Calculated properties

Q: What does r²SCAN give for Ca4SiAs (space group P4/mmm)?
A: The electrons per atom (filled shells, Si 3p) is 4.5, the band centre from the Fermi level (filled shells, Si 3p) is -1.84 eV, the electrons per atom (filled shells, As 4s) is 1.8, the band centre from the Fermi level (filled shells, As 4s) is -11.14 eV, the electrons per atom (filled shells, As 4p) is 5.0 and the band centre from the Fermi level (filled shells, As 4p) is -3.13 eV.

Q: What does r²SCAN give for RuCaSb2 (space group P4/nmm)?
A: The electrons per atom (filled shells, Ru 4d) is 7.7, the band centre from the Fermi level (filled shells, Ru 4d) is -1.97 eV, the electrons per atom (filled shells, Sb 5s) is 1.7, the band centre from the Fermi level (filled shells, Sb 5s) is -9.35 eV, the electrons per atom (filled shells, Sb 5p) is 3.6 and the band centre from the Fermi level (filled shells, Sb 5p) is -2.92 eV.

Q: What does r²SCAN give for CrMn2GeN (space group P-4m2)?
A: The electrons per atom (filled shells, Cr 3d) is 4.9, the band centre from the Fermi level (filled shells, Cr 3d) is -2.48 eV, the electrons per atom (filled shells, Mn 3d) is 5.5, the band centre from the Fermi level (filled shells, Mn 3d) is -3.25 eV, the electrons per atom (filled shells, Ge 4s) is 1.6 and the band centre from the Fermi level (filled shells, Ge 4s) is -9.22 eV.

Task: estimate the r²SCAN result for BaLi2SbH (space group Cmcm).
Answer: electrons per atom (filled shells, Ba 5p) 6.0, band centre from the valence band top (filled shells, Ba 5p) -14.05 eV, electrons per atom (filled shells, Sb 5s) 1.7, band centre from the valence band top (filled shells, Sb 5s) -8.58 eV, electrons per atom (filled shells, Sb 5p) 5.0 and band centre from the valence band top (filled shells, Sb 5p) -1.69 eV

Task: estimate the r²SCAN result for Fe7Pd6 (space group Pbam).
Answer: electrons per atom (filled shells, Fe 3d) 6.7, band centre from the Fermi level (filled shells, Fe 3d) -2.85 eV, electrons per atom (filled shells, Pd 4d) 9.3 and band centre from the Fermi level (filled shells, Pd 4d) -3.05 eV

Task: estimate the r²SCAN result for ZnRh3Sr4 (space group Pmm2).
Answer: electrons per atom (filled shells, Rh 4d) 8.8, band centre from the Fermi level (filled shells, Rh 4d) -1.87 eV, electrons per atom (filled shells, Zn 3d) 10 and band centre from the Fermi level (filled shells, Zn 3d) -7.19 eV

Q: What does r²SCAN give for W4Cr (space group I4/m)?
A: The electrons per atom (filled shells, W 5d) is 4.9, the band centre from the Fermi level (filled shells, W 5d) is -3.20 eV, the electrons per atom (filled shells, Cr 3d) is 5.2 and the band centre from the Fermi level (filled shells, Cr 3d) is -2.32 eV.

Q: What does r²SCAN+rVV10 give for NdTeCl (space group P4/nmm)?
A: The electrons per atom (filled shells, Nd 5d) is 1.8, the electrons per atom (filled shells, Te 5s) is 1.7, the band centre from the valence band top (filled shells, Te 5s) is -10.35 eV, the electrons per atom (filled shells, Te 5p) is 4.6, the band centre from the valence band top (filled shells, Te 5p) is -1.85 eV and the electrons per atom (filled shells, Cl 3p) is 5.4.

Q: What does r²SCAN+rVV10 give for Hg2AsF3 (space group P-1)?
A: The electrons per atom (filled shells, Hg 5d) is 10, the band centre from the valence band top (filled shells, Hg 5d) is -6.10 eV, the electrons per atom (filled shells, As 4s) is 1.5, the band centre from the valence band top (filled shells, As 4s) is -9.45 eV, the electrons per atom (filled shells, As 4p) is 1.4 and the band centre from the valence band top (filled shells, As 4p) is -6.94 eV.

Task: estimate the r²SCAN result for AgCu4Y (space group F-43m).
Answer: electrons per atom (filled shells, Y 4d) 2.5, band centre from the Fermi level (filled shells, Y 4d) -2.64 eV, electrons per atom (filled shells, Cu 3d) 9.7, band centre from the Fermi level (filled shells, Cu 3d) -3.07 eV, electrons per atom (filled shells, Ag 4d) 9.8 and band centre from the Fermi level (filled shells, Ag 4d) -5.10 eV

Task: estimate the r²SCAN+rVV10 result for Sn2Ca2As3 (space group C2/m).
Answer: electrons per atom (filled shells, Sn 5s) 1.4, band centre from the Fermi level (filled shells, Sn 5s) -7.80 eV, electrons per atom (filled shells, Sn 5p) 2.4, electrons per atom (filled shells, As 4s) 1.7, band centre from the Fermi level (filled shells, As 4s) -10.81 eV and electrons per atom (filled shells, As 4p) 4.2

Task: estimate the r²SCAN result for SnPd4Mg5 (space group P4/mmm).
Answer: electrons per atom (filled shells, Pd 4d) 9.7, band centre from the Fermi level (filled shells, Pd 4d) -3.32 eV, electrons per atom (filled shells, Sn 5s) 1.7, band centre from the Fermi level (filled shells, Sn 5s) -7.08 eV, electrons per atom (filled shells, Sn 5p) 3.2 and band centre from the Fermi level (filled shells, Sn 5p) -3.07 eV

Task: estimate the r²SCAN+U+rVV10 result for PuCuCsCl6 (space group C2).
Answer: electrons per atom (filled shells, Cs 5p) 6.0, band centre from the valence band top (filled shells, Cs 5p) -6.91 eV, electrons per atom (filled shells, Cu 3d) 9.8, band centre from the valence band top (filled shells, Cu 3d) -1.37 eV, electrons per atom (filled shells, Pu 6d) 2.2 and electrons per atom (filled shells, Pu 5f) 4.9

Task: estimate the r²SCAN result for monoclinic Y2O3 (space group C2/m).
Answer: electrons per atom (filled shells, Y 4d) 1.2, band centre from the valence band top (filled shells, Y 4d) -2.09 eV, electrons per atom (filled shells, O 2p) 4.9 and band centre from the valence band top (filled shells, O 2p) -1.50 eV

Q: What does r²SCAN+rVV10 give for C16H12N2NiO5 (space group P-1)?
A: The electrons per atom (filled shells, C 2p) is 2.6, the band centre from the valence band top (filled shells, C 2p) is -5.47 eV, the electrons per atom (filled shells, O 2p) is 4.8 and the band centre from the valence band top (filled shells, O 2p) is -3.96 eV.

Task: estimate the r²SCAN result for Cu2NbTiSi4 (space group P4mm).
Answer: electrons per atom (filled shells, Ti 3d) 3.2, band centre from the Fermi level (filled shells, Ti 3d) -2.00 eV, electrons per atom (filled shells, Nb 4d) 4.6, band centre from the Fermi level (filled shells, Nb 4d) -2.78 eV, electrons per atom (filled shells, Cu 3d) 9.7 and band centre from the Fermi level (filled shells, Cu 3d) -3.81 eV

Task: estimate the r²SCAN result for Sc4GeSe3 (space group Cmmm).
Answer: electrons per atom (filled shells, Se 4p) 4.8 and band centre from the Fermi level (filled shells, Se 4p) -4.98 eV

Task: estimate the r²SCAN result for V2NbTi2B6 (space group Cmmm).
Answer: electrons per atom (filled shells, Ti 3d) 2.8, band centre from the Fermi level (filled shells, Ti 3d) -2.08 eV, electrons per atom (filled shells, Nb 4d) 4.1, band centre from the Fermi level (filled shells, Nb 4d) -4.21 eV, electrons per atom (filled shells, V 3d) 3.9 and band centre from the Fermi level (filled shells, V 3d) -2.09 eV

Q: What does r²SCAN give for IrTiScO6 (space group P-31c)?
A: The electrons per atom (filled shells, Sc 3d) is 1.1, the band centre from the valence band top (filled shells, Sc 3d) is -4.23 eV, the electrons per atom (filled shells, Ti 3d) is 1.9, the band centre from the valence band top (filled shells, Ti 3d) is -4.62 eV, the electrons per atom (filled shells, Ir 5d) is 6.4 and the band centre from the valence band top (filled shells, Ir 5d) is -4.50 eV.

Q: What does r²SCAN give for Ti2Fe2CoIrGa2 (space group P-4m2)?
A: The electrons per atom (filled shells, Ir 5d) is 8.0, the band centre from the Fermi level (filled shells, Ir 5d) is -3.86 eV, the electrons per atom (filled shells, Ga 4s) is 1.2, the band centre from the Fermi level (filled shells, Ga 4s) is -8.00 eV, the electrons per atom (filled shells, Ga 4p) is 2.6 and the band centre from the Fermi level (filled shells, Ga 4p) is -4.03 eV.

Q: What does r²SCAN give for Al4NiSrSi2 (space group P4/mmm)?
A: The electrons per atom (filled shells, Ni 3d) is 8.9, the band centre from the Fermi level (filled shells, Ni 3d) is -2.87 eV, the electrons per atom (filled shells, Al 3p) is 2.2, the band centre from the Fermi level (filled shells, Al 3p) is -4.25 eV, the electrons per atom (filled shells, Si 3p) is 3.3 and the band centre from the Fermi level (filled shells, Si 3p) is -3.85 eV.

Task: estimate the r²SCAN result for Sn2CoSc8 (space group Immm).
Answer: electrons per atom (filled shells, Sc 3d) 1.9, band centre from the Fermi level (filled shells, Sc 3d) -1.45 eV, electrons per atom (filled shells, Co 3d) 7.9, band centre from the Fermi level (filled shells, Co 3d) -2.27 eV, electrons per atom (filled shells, Sn 5s) 1.4 and band centre from the Fermi level (filled shells, Sn 5s) -8.10 eV

Task: estimate the r²SCAN result for AcUN3 (space group Pm-3m).
Answer: electrons per atom (filled shells, Ac 6d) 1.1, band centre from the valence band top (filled shells, Ac 6d) -2.97 eV, electrons per atom (filled shells, Ac 5f) 0.3, band centre from the valence band top (filled shells, Ac 5f) -2.47 eV, electrons per atom (filled shells, U 6d) 1.9 and band centre from the valence band top (filled shells, U 6d) -3.67 eV

Task: estimate the r²SCAN result for NiMn4Hf5 (space group P4/mmm).
Answer: electrons per atom (filled shells, Hf 5d) 3.2, band centre from the Fermi level (filled shells, Hf 5d) -2.17 eV, electrons per atom (filled shells, Mn 3d) 5.8, band centre from the Fermi level (filled shells, Mn 3d) -1.90 eV, electrons per atom (filled shells, Ni 3d) 8.8 and band centre from the Fermi level (filled shells, Ni 3d) -2.43 eV

Task: estimate the r²SCAN+U result for K2CaCoF6 (space group P2/m).
Answer: electrons per atom (filled shells, K 3p) 6.0, band centre from the valence band top (filled shells, K 3p) -12.41 eV, electrons per atom (filled shells, Co 3d) 7.1, band centre from the valence band top (filled shells, Co 3d) -2.10 eV, electrons per atom (filled shells, F 2p) 5.8 and band centre from the valence band top (filled shells, F 2p) -3.64 eV

Task: estimate the r²SCAN+U result for La3CeO4Cl4 (space group Pmm2).
Answer: electrons per atom (filled shells, La 5d) 1.2, band centre from the valence band top (filled shells, La 5d) -4.54 eV, electrons per atom (filled shells, La 4f) 0.2, band centre from the valence band top (filled shells, La 4f) -3.61 eV, electrons per atom (filled shells, Ce 5d) 1.2 and band centre from the valence band top (filled shells, Ce 5d) -4.53 eV

Q: What does r²SCAN give for UK2GeO6 (space group P42/m)?
A: The electrons per atom (filled shells, K 3p) is 6.0, the band centre from the valence band top (filled shells, K 3p) is -11.45 eV, the electrons per atom (filled shells, U 6d) is 1.7, the band centre from the valence band top (filled shells, U 6d) is -3.09 eV, the electrons per atom (filled shells, U 5f) is 2.5 and the band centre from the valence band top (filled shells, U 5f) is -1.70 eV.

Q: What does r²SCAN give for LaCo4Ga6 (space group P-6m2)?
A: The electrons per atom (filled shells, Ga 4s) is 1.1, the band centre from the Fermi level (filled shells, Ga 4s) is -6.55 eV, the electrons per atom (filled shells, Ga 4p) is 2.2 and the band centre from the Fermi level (filled shells, Ga 4p) is -3.80 eV.

Q: What does r²SCAN+U give for V2O6As (space group P212121)?
A: The electrons per atom (filled shells, O 2p) is 4.9 and the band centre from the valence band top (filled shells, O 2p) is -4.49 eV.

Task: estimate the r²SCAN+U result for RbPb2NpI8 (space group P2/m).
Answer: electrons per atom (filled shells, Np 5f) 4.2, band centre from the valence band top (filled shells, Np 5f) -0.54 eV, electrons per atom (filled shells, I 5p) 5.3 and band centre from the valence band top (filled shells, I 5p) -1.47 eV

Task: estimate the r²SCAN result for PuTh2Na3N6 (space group C2/m).
Answer: electrons per atom (filled shells, Pu 5f) 5.0, band centre from the valence band top (filled shells, Pu 5f) -1.56 eV, electrons per atom (filled shells, N 2p) 3.9 and band centre from the valence band top (filled shells, N 2p) -1.92 eV

Task: estimate the r²SCAN result for PdIr2RuLa8 (space group P2/m).
Answer: electrons per atom (filled shells, La 5d) 2.0, band centre from the Fermi level (filled shells, La 5d) -1.95 eV, electrons per atom (filled shells, La 4f) 0.2, band centre from the Fermi level (filled shells, La 4f) -2.20 eV, electrons per atom (filled shells, Ru 4d) 7.4 and band centre from the Fermi level (filled shells, Ru 4d) -2.17 eV